Relaxed structures from a DFT study of Cl at the Σ5 (210)[001] symmetric tilt grain boundary in bcc W

They can include metastable forms and reference structures, such as a clean host or a free molecule. Learned potentials proposed many of the starting structures, and made any amorphous part.

A slab (W146), relaxed in r2SCAN with the first 21 atoms held:
146
Lattice="12.676 0 0 0 7.0861 0 0 0 38.6" pbc="T T F"
W 5.509 6.376 17.733
W 2.324 6.441 17.822
W 8.72 6.402 17.778
W 11.882 6.481 17.849
W 0.792 4.147 18.247
W 3.969 4.187 18.225
W 7.107 4.219 18.223
W 10.26 4.182 18.231
W 5.672 1.766 18.973
W 8.247 1.747 19.135
W 3.168 1.678 19.284
W 10.762 1.746 19.426
W 0.662 1.762 19.589
W 5.533 4.149 20.318
W 2.357 4.187 20.337
W 8.745 4.184 20.334
W 11.898 4.22 20.34
W 4.002 6.439 20.74
W 7.122 6.482 20.714
W 0.82 6.38 20.831
W 10.286 6.406 20.784
W 7.108 0.098 6.022
W 2.317 4.891 6.503
W 11.894 4.89 6.504
W 7.109 2.529 7.004
W 0.767 2.881 7.097
W 3.897 2.911 7.102
W 10.315 2.91 7.104
W 5.433 0.737 7.729
W 8.782 0.736 7.731
W 2.364 0.764 7.774
W 11.849 0.764 7.778
W 7.108 5.745 8.348
W 0.768 5.674 8.395
W 3.918 5.658 8.39
W 10.296 5.657 8.394
W 5.519 3.572 9.087
W 8.697 3.571 9.091
W 2.348 3.549 9.16
W 11.865 3.55 9.163
W 0.768 1.4 9.836
W 7.109 1.429 9.82
W 3.916 1.427 9.858
W 10.298 1.427 9.863
W 5.523 6.388 10.513
W 8.693 6.388 10.517
W 2.357 6.376 10.563
W 11.855 6.377 10.568
W 3.952 4.271 11.242
W 7.109 4.268 11.224
W 0.768 4.267 11.273
W 10.263 4.271 11.25
W 5.523 2.143 11.939
W 8.694 2.144 11.945
W 2.35 2.137 11.969
W 11.861 2.138 11.974
W 7.111 0.011 12.635
W 0.765 0.017 12.692
W 3.934 0.009 12.658
W 10.281 0.012 12.672
W 2.351 4.982 13.399
W 5.525 4.985 13.364
W 8.692 4.986 13.373
W 11.861 4.983 13.406
W 3.939 2.858 14.043
W 7.109 2.861 14.023
W 0.767 2.859 14.095
W 10.275 2.859 14.064
W 2.343 0.714 14.799
W 5.523 0.712 14.756
W 8.7 0.714 14.772
W 11.862 0.719 14.818
W 3.937 5.698 15.515
W 7.109 5.695 15.499
W 10.279 5.708 15.536
W 0.766 5.717 15.57
W 5.536 3.55 16.148
W 2.369 3.56 16.176
W 8.675 3.562 16.16
W 11.854 3.562 16.186
W 3.956 1.411 16.801
W 7.11 1.401 16.756
W 10.23 1.431 16.881
W 0.778 1.455 16.98
W 5.546 1.459 21.586
W 8.774 1.434 21.68
W 2.374 1.414 21.764
W 11.896 1.402 21.803
W 0.793 3.549 22.411
W 3.958 3.567 22.393
W 7.148 3.561 22.376
W 10.328 3.565 22.405
W 2.391 5.702 23.047
W 5.561 5.72 22.995
W 8.723 5.711 23.026
W 11.894 5.698 23.06
W 0.807 0.715 23.809
W 3.986 0.716 23.762
W 7.14 0.723 23.751
W 10.302 0.713 23.784
W 2.392 2.86 24.518
W 5.559 2.862 24.477
W 8.725 2.861 24.495
W 11.895 2.862 24.533
W 0.806 4.986 25.182
W 3.978 4.992 25.18
W 7.14 4.985 25.154
W 10.307 4.994 25.19
W 2.396 0.015 25.909
W 5.564 0.019 25.879
W 8.716 0.018 25.894
W 11.894 0.015 25.918
W 0.807 2.146 26.62
W 3.979 2.131 26.597
W 7.141 2.148 26.601
W 10.306 2.131 26.604
W 2.392 4.272 27.313
W 5.561 4.271 27.297
W 8.722 4.272 27.303
W 11.896 4.271 27.32
W 0.806 6.385 28.014
W 7.14 6.384 27.996
W 3.978 6.387 28.05
W 10.307 6.387 28.058
W 2.388 1.422 28.738
W 5.564 1.422 28.727
W 8.718 1.422 28.731
W 11.9 1.422 28.743
W 0.805 3.587 29.443
W 3.976 3.551 29.398
W 7.142 3.587 29.429
W 10.309 3.55 29.403
W 2.396 5.694 30.184
W 5.556 5.691 30.178
W 8.729 5.692 30.181
W 11.891 5.694 30.188
W 0.805 0.774 30.804
W 3.975 0.815 30.849
W 7.143 0.771 30.788
W 10.31 0.814 30.856
W 2.41 2.867 31.44
W 5.546 2.865 31.436
W 8.739 2.864 31.439
W 11.877 2.867 31.443
W 3.98 4.885 32.028
W 10.306 4.883 32.031

A slab (ClW145), relaxed in r2SCAN with the first 21 atoms held:
146
Lattice="12.676 0 0 0 7.0861 0 0 0 38.6" pbc="T T F"
W 5.509 6.376 17.733
W 2.324 6.441 17.822
W 8.72 6.402 17.778
W 11.882 6.481 17.849
W 0.792 4.147 18.247
W 3.969 4.187 18.225
W 7.107 4.219 18.223
W 10.26 4.182 18.231
W 5.672 1.766 18.973
W 8.247 1.747 19.135
W 3.168 1.678 19.284
W 10.762 1.746 19.426
W 0.662 1.762 19.589
W 5.533 4.149 20.318
W 2.357 4.187 20.337
W 8.745 4.184 20.334
W 11.898 4.22 20.34
W 4.002 6.439 20.74
W 7.122 6.482 20.714
W 0.82 6.38 20.831
W 10.286 6.406 20.784
Cl 0.623 3.811 4.774
W 11.922 4.874 6.502
W 0.766 2.819 7.08
W 3.935 2.726 7.173
W 7.117 2.74 7.173
W 10.318 2.898 7.154
W 11.85 0.755 7.737
W 2.367 0.75 7.772
W 5.52 0.78 7.751
W 8.678 0.773 7.768
W 0.763 5.663 8.389
W 3.934 5.728 8.448
W 7.112 5.738 8.441
W 10.243 5.7 8.393
W 2.352 3.556 9.101
W 5.522 3.559 9.086
W 8.692 3.577 9.103
W 11.867 3.55 9.152
W 0.777 1.413 9.834
W 10.279 1.423 9.838
W 3.938 1.418 9.854
W 7.105 1.422 9.851
W 2.363 6.37 10.547
W 5.523 6.377 10.51
W 8.691 6.377 10.535
W 11.863 6.377 10.531
W 7.104 4.258 11.246
W 0.776 4.261 11.258
W 3.939 4.255 11.254
W 10.276 4.266 11.258
W 2.348 2.138 11.96
W 5.522 2.131 11.95
W 8.7 2.141 11.951
W 11.865 2.134 11.971
W 0.767 0.011 12.683
W 3.927 0.006 12.66
W 7.113 0.007 12.65
W 10.285 0.013 12.67
W 2.348 4.98 13.395
W 5.521 4.985 13.367
W 8.698 4.985 13.384
W 11.864 4.986 13.395
W 3.935 2.853 14.049
W 7.11 2.857 14.034
W 0.768 2.857 14.085
W 10.28 2.858 14.068
W 2.342 0.713 14.796
W 5.522 0.708 14.761
W 8.704 0.712 14.773
W 11.865 0.718 14.815
W 3.937 5.697 15.516
W 7.11 5.693 15.505
W 10.282 5.708 15.538
W 0.767 5.716 15.569
W 5.536 3.548 16.149
W 2.369 3.558 16.177
W 8.676 3.558 16.163
W 11.855 3.564 16.18
W 3.954 1.41 16.802
W 7.111 1.397 16.76
W 10.232 1.43 16.883
W 0.776 1.457 16.978
W 5.547 1.457 21.583
W 8.774 1.431 21.678
W 2.373 1.414 21.764
W 11.896 1.402 21.804
W 0.793 3.55 22.413
W 3.957 3.563 22.39
W 7.148 3.559 22.375
W 10.329 3.562 22.403
W 2.391 5.701 23.046
W 5.56 5.718 22.994
W 8.724 5.709 23.025
W 11.894 5.697 23.059
W 7.14 0.719 23.747
W 0.807 0.715 23.808
W 3.986 0.716 23.764
W 10.302 0.713 23.786
W 2.392 2.859 24.518
W 5.559 2.858 24.475
W 8.725 2.858 24.493
W 11.895 2.862 24.534
W 0.806 4.987 25.187
W 3.978 4.986 25.173
W 7.14 4.98 25.154
W 10.308 4.988 25.183
W 2.397 0.016 25.908
W 5.563 0.018 25.876
W 8.717 0.017 25.89
W 11.894 0.015 25.918
W 0.806 2.144 26.627
W 3.979 2.135 26.604
W 7.14 2.139 26.594
W 10.305 2.135 26.611
W 2.387 4.27 27.312
W 5.557 4.268 27.294
W 8.725 4.269 27.3
W 11.9 4.269 27.319
W 0.805 6.383 28.035
W 3.965 6.382 28.03
W 7.14 6.38 27.98
W 10.319 6.383 28.038
W 2.384 1.429 28.742
W 5.556 1.405 28.736
W 8.726 1.406 28.74
W 11.902 1.429 28.747
W 3.974 3.549 29.415
W 7.141 3.539 29.397
W 10.31 3.548 29.419
W 0.805 3.593 29.458
W 2.375 5.713 30.173
W 5.562 5.679 30.165
W 8.722 5.68 30.168
W 11.91 5.712 30.176
W 7.143 0.739 30.816
W 0.803 0.819 30.814
W 3.944 0.765 30.845
W 10.339 0.765 30.852
W 2.448 2.903 31.448
W 5.578 2.868 31.482
W 8.705 2.869 31.485
W 11.838 2.903 31.451
W 7.14 4.796 32.106
W 4.056 4.937 32.058
W 10.23 4.937 32.061

A slab (ClW145), relaxed in r2SCAN with the first 21 atoms held:
146
Lattice="12.676 0 0 0 7.0861 0 0 0 38.6" pbc="T T F"
W 5.509 6.376 17.733
W 2.324 6.441 17.822
W 8.72 6.402 17.778
W 11.882 6.481 17.849
W 0.792 4.147 18.247
W 3.969 4.187 18.225
W 7.107 4.219 18.223
W 10.26 4.182 18.231
W 5.672 1.766 18.973
W 8.247 1.747 19.135
W 3.168 1.678 19.284
W 10.762 1.746 19.426
W 0.662 1.762 19.589
W 5.533 4.149 20.318
W 2.357 4.187 20.337
W 8.745 4.184 20.334
W 11.898 4.22 20.34
W 4.002 6.439 20.74
W 7.122 6.482 20.714
W 0.82 6.38 20.831
W 10.286 6.406 20.784
Cl 8.768 1.855 5.567
W 11.922 4.892 6.518
W 2.28 4.962 6.517
W 0.755 2.865 7.125
W 10.37 2.905 7.059
W 3.815 2.876 7.165
W 2.337 0.732 7.724
W 8.707 0.731 7.778
W 5.448 0.775 7.805
W 11.884 0.768 7.778
W 0.77 5.668 8.433
W 3.946 5.706 8.381
W 10.269 5.702 8.373
W 7.11 5.755 8.478
W 5.541 3.576 9.093
W 8.691 3.59 9.101
W 2.363 3.531 9.156
W 11.883 3.558 9.189
W 3.951 1.411 9.829
W 10.267 1.425 9.809
W 7.119 1.46 9.783
W 0.766 1.404 9.851
W 5.541 6.385 10.529
W 8.678 6.389 10.529
W 2.366 6.377 10.56
W 11.838 6.385 10.573
W 3.954 4.264 11.238
W 7.108 4.255 11.237
W 10.26 4.268 11.237
W 0.762 4.268 11.294
W 5.527 2.136 11.941
W 8.695 2.137 11.941
W 2.35 2.138 11.97
W 11.862 2.139 11.978
W 7.112 0.016 12.637
W 0.765 0.021 12.698
W 3.931 0.01 12.662
W 10.285 0.013 12.67
W 2.351 4.984 13.4
W 5.527 4.986 13.368
W 8.695 4.987 13.376
W 11.865 4.983 13.406
W 3.938 2.86 14.044
W 7.111 2.859 14.032
W 0.768 2.855 14.095
W 10.277 2.863 14.062
W 2.344 0.714 14.8
W 5.523 0.713 14.757
W 8.701 0.715 14.774
W 11.863 0.719 14.818
W 3.939 5.697 15.519
W 7.11 5.697 15.501
W 10.278 5.709 15.54
W 0.767 5.715 15.568
W 5.537 3.551 16.149
W 2.371 3.56 16.177
W 8.675 3.563 16.16
W 11.854 3.561 16.185
W 3.96 1.411 16.8
W 7.111 1.401 16.759
W 10.228 1.433 16.881
W 0.78 1.453 16.984
W 5.547 1.457 21.583
W 8.775 1.432 21.678
W 2.373 1.413 21.765
W 11.896 1.402 21.804
W 0.793 3.55 22.413
W 3.957 3.564 22.39
W 7.148 3.559 22.375
W 10.329 3.562 22.403
W 2.391 5.702 23.046
W 5.56 5.719 22.993
W 8.724 5.71 23.025
W 11.894 5.698 23.058
W 7.14 0.72 23.747
W 0.807 0.716 23.808
W 3.986 0.716 23.765
W 10.302 0.714 23.786
W 2.392 2.861 24.519
W 5.559 2.859 24.475
W 8.725 2.859 24.493
W 11.894 2.863 24.534
W 0.806 4.989 25.187
W 3.978 4.987 25.173
W 7.14 4.981 25.154
W 10.308 4.99 25.184
W 2.397 0.017 25.909
W 5.563 0.019 25.876
W 8.717 0.018 25.89
W 11.893 0.017 25.918
W 0.806 2.145 26.627
W 3.979 2.136 26.605
W 7.14 2.141 26.594
W 10.305 2.136 26.611
W 2.387 4.271 27.313
W 5.557 4.269 27.294
W 8.725 4.271 27.3
W 11.9 4.271 27.319
W 0.805 6.385 28.035
W 3.965 6.384 28.03
W 7.139 6.381 27.98
W 10.319 6.384 28.038
W 2.384 1.431 28.742
W 5.555 1.407 28.736
W 8.726 1.408 28.74
W 11.902 1.431 28.747
W 7.141 3.541 29.397
W 3.974 3.551 29.415
W 10.31 3.55 29.42
W 0.805 3.595 29.458
W 2.375 5.715 30.173
W 5.562 5.681 30.166
W 8.722 5.682 30.168
W 11.909 5.714 30.177
W 7.143 0.741 30.817
W 0.803 0.821 30.815
W 3.944 0.768 30.845
W 10.339 0.767 30.853
W 2.448 2.905 31.448
W 5.578 2.87 31.482
W 8.705 2.871 31.486
W 11.838 2.905 31.451
W 7.14 4.799 32.106
W 4.056 4.939 32.058
W 10.23 4.939 32.061

A slab (ClW145), relaxed in r2SCAN with the first 21 atoms held:
146
Lattice="12.676 0 0 0 7.0861 0 0 0 38.6" pbc="T T F"
W 5.509 6.376 17.733
W 2.324 6.441 17.822
W 8.72 6.402 17.778
W 11.882 6.481 17.849
W 0.792 4.147 18.247
W 3.969 4.187 18.225
W 7.107 4.219 18.223
W 10.26 4.182 18.231
W 5.672 1.766 18.973
W 8.247 1.747 19.135
W 3.168 1.678 19.284
W 10.762 1.746 19.426
W 0.662 1.762 19.589
W 5.533 4.149 20.318
W 2.357 4.187 20.337
W 8.745 4.184 20.334
W 11.898 4.22 20.34
W 4.002 6.439 20.74
W 7.122 6.482 20.714
W 0.82 6.38 20.831
W 10.286 6.406 20.784
Cl 3.921 4.786 5.771
W 11.862 4.88 6.524
W 0.716 2.859 7.145
W 10.307 2.871 7.133
W 7.154 2.746 7.177
W 3.92 2.873 7.174
W 11.852 0.794 7.732
W 2.352 0.78 7.775
W 5.533 0.81 7.761
W 8.7 0.778 7.761
W 3.929 5.738 8.347
W 0.752 5.68 8.382
W 10.291 5.67 8.375
W 7.128 5.753 8.458
W 2.353 3.584 9.128
W 5.534 3.576 9.106
W 8.685 3.574 9.114
W 11.864 3.552 9.168
W 0.779 1.417 9.842
W 3.937 1.424 9.842
W 10.273 1.424 9.84
W 7.104 1.428 9.854
W 2.362 6.383 10.535
W 5.521 6.383 10.499
W 8.685 6.384 10.535
W 11.864 6.382 10.526
W 3.941 4.273 11.237
W 0.773 4.274 11.271
W 7.108 4.265 11.254
W 10.274 4.27 11.263
W 5.521 2.137 11.947
W 2.349 2.146 11.957
W 8.698 2.143 11.957
W 11.866 2.137 11.975
W 0.769 0.02 12.684
W 3.929 0.013 12.651
W 7.111 0.012 12.65
W 10.287 0.018 12.672
W 2.349 4.988 13.394
W 5.52 4.992 13.366
W 8.697 4.989 13.386
W 11.864 4.991 13.395
W 3.935 2.861 14.045
W 7.109 2.86 14.034
W 0.768 2.861 14.086
W 10.28 2.861 14.071
W 2.342 0.718 14.793
W 5.52 0.712 14.759
W 8.703 0.714 14.774
W 11.865 0.72 14.816
W 3.937 5.7 15.516
W 7.108 5.695 15.502
W 10.281 5.709 15.539
W 0.768 5.72 15.567
W 5.535 3.551 16.149
W 2.37 3.561 16.176
W 8.675 3.559 16.164
W 11.856 3.565 16.181
W 3.954 1.412 16.8
W 7.11 1.398 16.759
W 10.231 1.43 16.883
W 0.779 1.457 16.977
W 5.547 1.457 21.583
W 8.775 1.431 21.678
W 2.373 1.414 21.764
W 11.896 1.402 21.804
W 0.793 3.55 22.413
W 3.957 3.564 22.39
W 7.148 3.56 22.375
W 10.329 3.562 22.403
W 2.391 5.702 23.046
W 5.56 5.718 22.994
W 8.724 5.709 23.025
W 11.894 5.697 23.059
W 7.14 0.72 23.747
W 0.807 0.716 23.808
W 3.986 0.717 23.764
W 10.302 0.714 23.786
W 2.392 2.86 24.518
W 5.559 2.859 24.475
W 8.725 2.859 24.493
W 11.895 2.863 24.534
W 0.806 4.989 25.187
W 3.978 4.988 25.173
W 7.14 4.981 25.154
W 10.308 4.99 25.183
W 2.397 0.017 25.908
W 5.563 0.019 25.876
W 8.717 0.018 25.89
W 11.894 0.017 25.918
W 0.806 2.146 26.627
W 3.979 2.136 26.604
W 7.14 2.141 26.594
W 10.305 2.136 26.611
W 2.387 4.272 27.312
W 5.557 4.27 27.294
W 8.725 4.271 27.3
W 11.9 4.271 27.319
W 0.805 6.385 28.035
W 3.965 6.384 28.03
W 7.139 6.381 27.98
W 10.319 6.385 28.038
W 2.384 1.431 28.742
W 5.556 1.407 28.736
W 8.726 1.408 28.74
W 11.902 1.431 28.747
W 7.141 3.541 29.397
W 3.974 3.551 29.415
W 10.31 3.55 29.419
W 0.805 3.595 29.458
W 2.375 5.715 30.173
W 5.562 5.681 30.165
W 8.722 5.682 30.168
W 11.91 5.715 30.176
W 7.143 0.742 30.817
W 0.803 0.821 30.814
W 3.944 0.768 30.845
W 10.339 0.767 30.852
W 2.448 2.905 31.448
W 5.578 2.87 31.483
W 8.705 2.872 31.486
W 11.838 2.905 31.451
W 7.14 4.799 32.106
W 4.056 4.94 32.058
W 10.23 4.939 32.061

A slab (ClW145), relaxed in r2SCAN with the first 21 atoms held:
146
Lattice="12.676 0 0 0 7.0861 0 0 0 38.6" pbc="T T F"
W 5.509 6.376 17.733
W 2.324 6.441 17.822
W 8.72 6.402 17.778
W 11.882 6.481 17.849
W 0.792 4.147 18.247
W 3.969 4.187 18.225
W 7.107 4.219 18.223
W 10.26 4.182 18.231
W 5.672 1.766 18.973
W 8.247 1.747 19.135
W 3.168 1.678 19.284
W 10.762 1.746 19.426
W 0.662 1.762 19.589
W 5.533 4.149 20.318
W 2.357 4.187 20.337
W 8.745 4.184 20.334
W 11.898 4.22 20.34
W 4.002 6.439 20.74
W 7.122 6.482 20.714
W 0.82 6.38 20.831
W 10.286 6.406 20.784
W 2.347 4.873 6.518
W 0.798 2.862 7.139
W 3.901 2.865 7.135
W 7.091 2.747 7.178
W 10.3 2.748 7.182
W 2.352 0.785 7.73
W 5.525 0.767 7.758
W 8.693 0.792 7.752
W 11.857 0.764 7.774
W 0.779 5.667 8.373
W 3.924 5.669 8.367
W 7.099 5.744 8.44
W 10.284 5.741 8.449
W 5.53 3.574 9.104
W 8.694 3.567 9.09
W 11.853 3.574 9.118
W 2.351 3.549 9.162
W 0.76 1.418 9.842
W 3.942 1.418 9.831
W 7.114 1.425 9.849
W 10.275 1.425 9.86
W 2.349 6.379 10.522
W 5.53 6.382 10.529
W 8.695 6.382 10.51
W 11.853 6.38 10.547
W 3.942 4.267 11.248
W 7.114 4.259 11.244
W 0.76 4.266 11.264
W 10.274 4.259 11.26
W 5.519 2.14 11.948
W 2.349 2.133 11.969
W 8.697 2.135 11.955
W 11.864 2.142 11.966
W 7.11 0.008 12.648
W 0.764 0.015 12.684
W 3.93 0.011 12.655
W 10.287 0.011 12.672
W 2.349 4.987 13.387
W 5.521 4.985 13.374
W 8.696 4.989 13.376
W 11.864 4.984 13.402
W 3.935 2.857 14.047
W 7.107 2.858 14.032
W 0.769 2.859 14.086
W 10.28 2.857 14.07
W 2.342 0.713 14.797
W 5.52 0.71 14.756
W 8.702 0.713 14.778
W 11.865 0.72 14.815
W 3.936 5.699 15.517
W 7.11 5.694 15.503
W 10.281 5.708 15.537
W 0.767 5.718 15.569
W 5.536 3.547 16.151
W 2.369 3.562 16.172
W 8.676 3.561 16.161
W 11.855 3.561 16.186
W 3.955 1.411 16.801
W 7.11 1.398 16.759
W 10.23 1.431 16.882
W 0.781 1.457 16.977
W 5.547 1.456 21.583
W 8.776 1.432 21.679
W 2.373 1.414 21.764
W 11.896 1.403 21.804
W 0.793 3.551 22.413
W 3.957 3.563 22.39
W 7.149 3.56 22.376
W 10.33 3.563 22.402
W 2.392 5.701 23.047
W 5.56 5.718 22.994
W 8.725 5.71 23.025
W 11.895 5.698 23.059
W 7.14 0.72 23.747
W 0.808 0.716 23.808
W 3.986 0.716 23.764
W 10.303 0.715 23.787
W 2.392 2.86 24.519
W 5.56 2.86 24.475
W 8.726 2.86 24.494
W 11.896 2.863 24.534
W 0.807 4.988 25.188
W 3.978 4.988 25.173
W 7.141 4.982 25.155
W 10.309 4.991 25.183
W 2.397 0.018 25.909
W 5.563 0.021 25.875
W 8.718 0.02 25.89
W 11.894 0.016 25.919
W 0.807 2.146 26.627
W 3.98 2.137 26.604
W 7.141 2.142 26.592
W 10.307 2.138 26.613
W 2.388 4.271 27.313
W 5.558 4.272 27.293
W 8.726 4.273 27.3
W 11.9 4.272 27.322
W 0.805 6.385 28.032
W 3.966 6.384 28.029
W 7.143 6.383 27.981
W 10.319 6.384 28.041
W 2.382 1.428 28.742
W 5.558 1.408 28.735
W 8.729 1.411 28.74
W 11.9 1.428 28.748
W 7.144 3.546 29.394
W 3.975 3.55 29.416
W 10.309 3.561 29.421
W 0.806 3.592 29.459
W 2.38 5.712 30.172
W 5.561 5.682 30.169
W 8.717 5.689 30.181
W 11.905 5.707 30.189
W 0.818 0.809 30.81
W 7.132 0.752 30.808
W 10.328 0.766 30.834
W 3.945 0.762 30.852
W 2.45 2.902 31.443
W 11.83 2.896 31.434
W 5.575 2.874 31.476
W 8.708 2.876 31.473
W 7.129 4.821 32.088
W 4.049 4.958 32.063
W 10.275 4.93 32.17
Cl 10.394 5.778 34.28

A slab (W146), relaxed in r2SCAN with the first 21 atoms held:
146
Lattice="12.676 0 0 0 7.0861 0 0 0 38.6" pbc="T T F"
W 5.509 6.376 17.733
W 2.324 6.441 17.822
W 8.72 6.402 17.778
W 11.882 6.481 17.849
W 0.792 4.147 18.247
W 3.969 4.187 18.225
W 7.107 4.219 18.223
W 10.26 4.182 18.231
W 5.672 1.766 18.973
W 8.247 1.747 19.135
W 3.168 1.678 19.284
W 10.762 1.746 19.426
W 0.662 1.762 19.589
W 5.533 4.149 20.318
W 2.357 4.187 20.337
W 8.745 4.184 20.334
W 11.898 4.22 20.34
W 4.002 6.439 20.74
W 7.122 6.482 20.714
W 0.82 6.38 20.831
W 10.286 6.406 20.784
W 2.347 4.873 6.519
W 0.799 2.862 7.139
W 3.901 2.864 7.135
W 7.091 2.746 7.178
W 10.3 2.748 7.183
W 2.352 0.785 7.731
W 5.525 0.767 7.758
W 8.693 0.791 7.753
W 11.857 0.764 7.774
W 0.779 5.666 8.374
W 3.924 5.668 8.368
W 7.099 5.743 8.44
W 10.285 5.74 8.449
W 5.529 3.574 9.105
W 8.694 3.567 9.09
W 11.853 3.574 9.118
W 2.351 3.549 9.163
W 0.76 1.417 9.842
W 3.942 1.418 9.831
W 7.114 1.425 9.849
W 10.275 1.424 9.86
W 2.349 6.379 10.522
W 5.53 6.381 10.529
W 8.695 6.381 10.51
W 11.853 6.38 10.548
W 3.942 4.266 11.248
W 7.114 4.258 11.244
W 0.76 4.266 11.264
W 10.275 4.259 11.26
W 5.519 2.14 11.948
W 2.349 2.133 11.969
W 8.697 2.134 11.956
W 11.864 2.142 11.966
W 7.11 0.007 12.648
W 0.764 0.015 12.684
W 3.93 0.011 12.656
W 10.287 0.011 12.672
W 2.349 4.987 13.388
W 5.521 4.985 13.374
W 8.696 4.989 13.376
W 11.864 4.984 13.403
W 3.935 2.857 14.047
W 7.107 2.857 14.032
W 0.769 2.859 14.087
W 10.28 2.857 14.07
W 2.342 0.713 14.797
W 5.52 0.71 14.756
W 8.702 0.712 14.778
W 11.865 0.72 14.815
W 3.936 5.699 15.517
W 7.11 5.694 15.503
W 10.281 5.708 15.537
W 0.767 5.718 15.569
W 5.536 3.547 16.151
W 2.369 3.562 16.172
W 8.676 3.561 16.161
W 11.855 3.561 16.186
W 3.955 1.411 16.802
W 7.11 1.398 16.759
W 10.23 1.43 16.883
W 0.781 1.456 16.977
W 5.546 1.457 21.585
W 8.776 1.431 21.679
W 2.375 1.414 21.762
W 11.897 1.403 21.805
W 0.794 3.55 22.413
W 3.957 3.565 22.391
W 7.148 3.561 22.376
W 10.33 3.563 22.404
W 2.39 5.703 23.046
W 5.56 5.719 22.992
W 8.724 5.71 23.028
W 11.896 5.696 23.057
W 7.14 0.72 23.748
W 0.806 0.716 23.809
W 3.985 0.717 23.763
W 10.302 0.713 23.786
W 2.391 2.861 24.513
W 5.561 2.861 24.476
W 8.726 2.857 24.495
W 11.893 2.863 24.537
W 0.804 4.987 25.188
W 3.978 4.988 25.173
W 7.142 4.983 25.156
W 10.306 4.989 25.187
W 2.396 0.019 25.909
W 5.564 0.017 25.869
W 8.718 0.02 25.895
W 11.892 0.013 25.915
W 0.806 2.147 26.627
W 3.98 2.138 26.601
W 7.14 2.147 26.596
W 10.306 2.138 26.611
W 2.387 4.269 27.313
W 5.559 4.275 27.295
W 8.726 4.266 27.298
W 11.897 4.272 27.327
W 0.812 6.383 28.032
W 3.961 6.386 28.023
W 7.134 6.39 27.984
W 10.325 6.39 28.038
W 2.383 1.436 28.746
W 5.545 1.417 28.716
W 11.911 1.429 28.734
W 8.727 1.413 28.75
W 7.133 3.545 29.422
W 10.322 3.534 29.438
W 3.969 3.552 29.409
W 0.813 3.595 29.466
W 5.546 5.688 30.15
W 8.726 5.659 30.12
W 2.376 5.714 30.169
W 11.923 5.713 30.173
W 0.794 0.818 30.798
W 3.963 0.798 30.822
W 7.146 0.692 30.873
W 10.3 0.729 30.913
W 2.459 2.913 31.449
W 5.587 2.885 31.489
W 11.838 2.89 31.455
W 8.691 2.897 31.554
W 4.061 4.921 32.061
W 7.163 4.967 32.142
W 10.22 4.984 32.099
W 8.69 7.028 32.743
